{"compound": "Y4ZnS3 (yttrium zinc sulfide)", "space_group": "I4/mmm", "method": "r2SCAN", "modulus of rigidity (G) [GPa]": 52, "Young's modulus (Y) [GPa]": 130}
{"compound": "ordered Sn0.5Ge0.5Te0.5S0.5", "space_group": "R3m", "method": "HSE06 with spin-orbit coupling", "HSE06 single-axis weight of the spin polarisation at the bottom of the conduction band [%]": 61, "HSE06 spin-splitting energy ΔE at the CBM [meV]": 34, "HSE06+SOC band gap [eV]": 0.48, "proportion of spin along one axis at the top of the valence band (HSE06 functional) [%]": 50, "HSE06 spin-splitting energy ΔE at the VBM [meV]": 275, "VBM k-linear spin-splitting strength (HSE06+SOC) [eV Å]": 1.71}
{"compound": "Ni3Ge (nickel germanide)", "space_group": "P6_3/mmc", "method": "r2SCAN", "net magnetization [μB/atom]": 0.00}
{"compound": "PbIn2S4 (lead indium sulfide)", "space_group": "Pnma", "method": "r2SCAN", "E_form [eV per atom]": -0.75}
{"compound": "DyMgPdAg intermetallic", "space_group": "F-43m", "system": "(210) slab", "method": "r2SCAN", "E_surf [J/m²]": 1.16}
{"compound": "NaCu2VO4 (sodium copper vanadium oxide)", "space_group": "Pmn2_1", "method": "r2SCAN+U", "incompressibility [GPa]": 85}
{"compound": "Sr2YN2", "space_group": "Pmmn", "method": "r2SCAN", "E_form [eV per atom]": -1.09}
{"compound": "CuTa4Se8 (copper tantalum selenide)", "space_group": "F-43m", "method": "r2SCAN+rVV10", "density ρ [g/cm³]": 8.56, "decomposition energy (negative if stable) [meV per atom]": 49, "E_coh [eV per atom]": 5.32, "D(EF) [per eV per atom]": 0.48}